compound  space group  system  method  remark  result
LaGdCuO4  I4mm  -0.75% biaxial strain in the (001) plane  DFT-PBE  -  net magnetization 0.99 μ_B/atom
Ba$_{2}$O$_{6}$TiZr  Fm-3m, No. 225  ε_[110] = -0.5%, uniaxial  AM05  doubtful  harmonic average of the effective mass of holes over crystal directions 1.137 m0
GeHfO$_{6}$Sr$_{2}$  Fm-3m, No. 225  cell parameters taken from Sr$_{2}$HfSnO$_{6}$  DFT-HSE06  -  calculated E$_{g}$^dir 4.568 eV
MoS$_{4}$Ti  P-6m2, No. 187  ε_[1-100] = -0.75%, uniaxial  PBE+D3(BJ)  -  average Poisson strain 0.155 %
IrNiRu$_{2}$Si$_{8}$  P2/m, No. 10  -  DFT-PBEsol  -  cell volume per atom 14.5 A^3/atom
CP$_{2}$V$_{4}$  P-62m, No. 189  -  SCAN  doubtful: it includes the strain energy of another functional's geometry  formation energy per atom -0.83 eV per atom
Cd$_{5}$S$_{4}$Se  Imm2, No. 44  ε_[001] = +2.4%, uniaxial  DFT-PBEsol  -  harmonic average of the effective mass of holes over crystal directions 0.257 m0; ΔE vs. the undeformed cell 1.184 meV per atom; σ$_{uniaxial}$ (tensile > 0) 0.697 GPa
rock-salt AlP  Fm-3m  -  DFT-r2SCAN  -  density of states N(E) averaged over approximately E$_{F}$ ± 0.2 eV 0.288 states/eV per atom; average Fermi velocity 6.360 10⁵ m/s
Sc4InN5  I4/m  -  MACE-MPA-0 (machine-learned potential)  -  shear modulus (VRH average) 139.1 GPa; Young's modulus (Voigt–Reuss–Hill average) 333.3 GPa; C$_{11}$ 356.3 GPa; C$_{12}$ 94.61 GPa; C$_{13}$ 101.3 GPa; C$_{33}$ 349.1 GPa
BiCl$_{4}$Li  -  atomically thin sheet, biaxial in-plane strain ε = +1.5%  HSE06@PBE  -  calculated E$_{g}$^dir 4.017 eV
O$_{6}$PbSrZr$_{2}$  Pmm2, No. 25  +0.8% (010) biaxial strain  DFT-PBE  doubtful  electron band mass 1.28 m0
Mo$_{3}$SnTe$_{8}$  -  atomically thin sheet  DFT-PBE  doubtful  work function 4.53 eV